Computed values

Task: estimate the r²SCAN result for the (111) surface of NdFeGe2 in P21/m.
Answer: work function Φ 4.0 eV